| crystal | symmetry | case | functional | remark | result |
|---|---|---|---|---|---|
| tetragonal vanadium trialuminide | I4/mmm, tetragonal | vanadium interstitial, D0_22 structure | r²SCAN + transition-state theory with r²SCAN vibrations | this method missed its lab check on diffusion in compounds; a lower path may exist; uses lower magnetic states in which it wasn't relaxed | log₁₀(D_d / cm² s⁻¹) of the defect itself at 300 °C, perpendicular to the c axis -11.2 |
| the reaction CHC* → CH* + C* on Ru(0001) precovered with 3.9 N per nm² | - | 1.02 nm² cell | rev-vdW-DF2 | this method missed its lab check on clean surfaces' barriers; the layer rearranges into a higher form than its reference, and a lower one may exist; the search may have missed a lower arrangement of the layer | activation energy (E_a) relative to the adsorbed reactant state 1.20 eV; activation energy of the reverse reaction from the separately adsorbed products 0.87 eV; transition-state destabilisation relative to the clean surface, both energies referenced to the gas (positive = less stable) 0.94 eV |